Calculated properties

When a monoclinic TaNb3N5(100) slab (Cm, No. 8) is calculated with DFT (PBEsol), the surface energy is 1.88 J/m2.

We ran r²SCAN+rVV10 on triclinic Cs12Zn5GeSe12 (P1, No. 1) and found that its formation energy is -1.19 eV/atom.

We ran r²SCAN+rVV10 on cubic PtSbAs (P213, No. 198) and found that its shear modulus is 84 GPa and its Young's modulus is 210 GPa.

We ran DFT (r2SCAN) on a neutral Cd vacancy defect in monoclinic CdAl3SiP5 (P21, No. 4) (Cd-rich) and found that its formation energy is 3.53 eV.